Calculated properties

AcB6 (#65)
functional: r2SCAN meta-GGA
modulus of rigidity: 48 GPa
E: 125 GPa

CsYTe4 (I4/mcm)
functional: r2SCAN+rVV10
enthalpy of formation: -1.1 eV/atom

PbTeSe3 (#161)
functional: r2SCAN+rVV10
hydrogenic acceptor binding energy: 6.9 meV
acceptor Bohr radius: 42.7 angstrom
hydrogenic donor binding energy: 45.9 meV
aB* of a hydrogen-like donor: 6.1 angstrom
static permittivity εs in the screened Coulomb potential of a point charge: 24.3

Nd5NSe4 (#12), (10-1) face
functional: r2SCAN meta-GGA
remark: on (10−1), N next to Nd, H to N
r2SCAN energy of NH3 fragments coadsorbed on neighboring sites: -1.07 eV

Na15MgRh8F48 (#149)
functional: r2SCAN meta-GGA
enthalpy of formation: -2.4 eV/atom

SrLaSbSe4 (Pnma)
functional: HSE06 hybrid DFT
calculated Eg (direct): 1.81 eV
calculated band gap in the presence of spin-orbit coupling: 1.64 eV

AgBe2AlS4 (I-4), (110) surface
functional: r2SCAN meta-GGA
surface energy per unit area: 0.9 J/m²

chalcopyrite BeSiSb2 (#122), (100) face
functional: r2SCAN+rVV10
ionization potential: 5.2 eV

Yb2HfTa2C5 (#166)
functional: r2SCAN meta-GGA
enthalpy of formation: -0.5 eV/atom

Ta3Ga2C2 (#164)
functional: r2SCAN meta-GGA
crystal density: 11.84 g/cm^3
formation energy with respect to competing phases: 15 meV/atom
atomization energy per atom: 6.93 eV/atom
DOS(EF): 0.25 per eV per atom

Ba2Ir9Al9 (P4/nmm)
functional: r2SCAN+rVV10
crystal density: 11.11 g/cm^3

KCuHfSe3 (Cmcm)
functional: the study of doping limits (r2SCAN, against HSE06's band edges)
E_pin(p-type) − E_VBM: -0.72 eV
n-type Fermi-level limit below EC: 0.17 eV

Ga4C3 (#166)
functional: r2SCAN meta-GGA
enthalpy of formation: 0.5 eV/atom

Ba2LaAlO5 (#57)
functional: r2SCAN+U ΔSCF, scaled to measurement
predicted lowest Ce³⁺ 4f → 5d excitation energy: 2.94 eV

TlLa16In14IrO48 (#2)
functional: r2SCANh
volume per atom: 14 A^3/atom

Mo3Sb (#223)
functional: GGA-PBEsol
enthalpy of formation: 0.1 eV/atom